Simulation summary

A ruthenium-for-iridium substitution (next to 6 Ir, 4 Mg and 4 Zr) in Ir$_{3}$MgZr$_{2}$ [P4/mmm] (1 in 12) was studied in optB88-vdW (remark: doubtful: it includes the strain energy of another functional's geometry), where its energy of substitution equals 0.49 eV.
Within hybrid DFT (HSE06), a zirconium-for-scandium substitution in Al$_{8}$NiSc$_{2}$ [P4/mmm] (1 in 8) is found to have an energy of substitution of -0.16 eV.
Within DFT (r2SCAN), a bismuth-for-arsenic substitution (next to 4 Y and 2 Zr) in As$_{4}$Y$_{3}$Zr [Cmmm] (1 in 16) is found to have an energy of substitution of 1.92 eV.
A zinc-for-gallium substitution in perovskite GaO$_{3}$Y [Pnma] (1 in 8) was studied in MACE-MPA-0+D3(BJ) (machine-learned potential), where its energy of substitution equals 2.29 eV.